crystal, symmetry, method, remark, result, lab value
Li5Nb5WO18, P1, G0W0 with the Bethe-Salpeter equation (from r²SCAN), -, calculated Eg^opt (G0W0+BSE) 4.55 eV; calculated exciton binding energy Eb accounted for in the optical band gap 1.42 eV, -
Be6SiO8, Cmc21, G0W0 with the Bethe-Salpeter equation (from r²SCAN), -, calculated Eg^opt (G0W0+BSE) 9.42 eV; lowest zero-momentum exciton energy EX (G0W0/BSE) 9.42 eV; calculated exciton binding energy Eb accounted for in the optical band gap 0.91 eV, -
orthorhombic lithium titanium oxyphosphate, -, G0W0 with the Bethe-Salpeter equation (from r²SCAN), -, calculated Eg^opt (G0W0+BSE) 4.50 eV; lowest zero-momentum exciton energy EX (G0W0/BSE) 4.54 eV; calculated exciton binding energy Eb accounted for in the optical band gap 1.60 eV, -
ordered Sn₀.₅Si₀.₅F₃, R3̄m, G0W0 with the Bethe-Salpeter equation (from r²SCAN), "estimated for the indirect exciton, with the direct one at 7.65 eV", calculated Eg^opt (G0W0+BSE) 7.36 eV, -
trisilicon tetranitride, P3, G0W0 with the Bethe-Salpeter equation (from r²SCAN), -, calculated Eg^opt (G0W0+BSE) 6.39 eV; lowest zero-momentum exciton energy EX (G0W0/BSE) 6.39 eV; calculated exciton binding energy Eb accounted for in the optical band gap 0.49 eV, Si3N4 (amorphous): band gap 5.0 eV (stoichiometric)
magnesium orthotellurate, R3̄, G0W0 with the Bethe-Salpeter equation (from r²SCAN), "estimated for the indirect exciton, with the direct one at 5.69 eV", calculated Eg^opt (G0W0+BSE) 5.44 eV, -
AuS₃O₉F₃, P2₁/c, G0W0 with the Bethe-Salpeter equation (from r²SCAN), -, calculated Eg^opt (G0W0+BSE) 2.44 eV; lowest zero-momentum exciton energy EX (G0W0/BSE) 2.44 eV; calculated exciton binding energy Eb accounted for in the optical band gap 2.42 eV, -
GeNbCl5F3, P-1, G0W0 with the Bethe-Salpeter equation (from r²SCAN), -, calculated Eg^opt (G0W0+BSE) 1.77 eV; lowest zero-momentum exciton energy EX (G0W0/BSE) 1.83 eV; first singlet exciton binding energy using G0W0 levels 2.60 eV, -
KLiSn2Te3, P63mc, G0W0 with the Wannier-Mott model (from r²SCAN), with the binding by the Wannier-Mott model, calculated Eg^opt (G0W0+BSE) 1.62 eV; lowest zero-momentum exciton energy EX (G0W0/BSE) 1.65 eV, -
Zn₂AsN₃, Cmc2₁, G0W0 with the Wannier-Mott model (from r²SCAN), "estimated for the indirect exciton, with the direct one at 3.21 eV, and with the binding by the Wannier-Mott model", calculated Eg^opt (G0W0+BSE) 3.09 eV, -
rutile titania, -, G0W0 with the Bethe-Salpeter equation (from r²SCAN), -, calculated Eg^opt (G0W0+BSE) 3.20 eV; lowest zero-momentum exciton energy EX (G0W0/BSE) 3.23 eV; calculated exciton binding energy Eb accounted for in the optical band gap 0.23 eV, band gap 3.0 eV (rutile)
NaAsP₂S₆, P1, G0W0 with the Bethe-Salpeter equation (from r²SCAN), "estimated for the indirect exciton, with the direct one at 2.87 eV", calculated Eg^opt (G0W0+BSE) 2.40 eV, -
Tl₂Ta₃NbO₁₁, C222₁, G0W0 with the Bethe-Salpeter equation (from r²SCAN), -, calculated Eg^opt (G0W0+BSE) 2.72 eV; lowest zero-momentum exciton energy EX (G0W0/BSE) 2.76 eV; calculated exciton binding energy Eb accounted for in the optical band gap 0.35 eV, -
rhombohedral perovskite mercury titanate, R3c, G0W0 with the Wannier-Mott model (from r²SCAN), with the binding by the Wannier-Mott model, calculated Eg^opt (G0W0+BSE) 2.51 eV; lowest zero-momentum exciton energy EX (G0W0/BSE) 2.51 eV, -
Ba₂MgH₂O₂, I4/mmm, G0W0 with the Bethe-Salpeter equation (from r²SCAN), -, calculated Eg^opt (G0W0+BSE) 4.59 eV; lowest zero-momentum exciton energy EX (G0W0/BSE) 4.65 eV; calculated exciton binding energy Eb accounted for in the optical band gap 0.55 eV, -
Ra2LuTaO6, Fm-3m, G0W0 with the Bethe-Salpeter equation (from r²SCAN), -, calculated Eg^opt (G0W0+BSE) 5.02 eV; lowest zero-momentum exciton energy EX (G0W0/BSE) 5.02 eV; calculated exciton binding energy Eb accounted for in the optical band gap 0.63 eV, -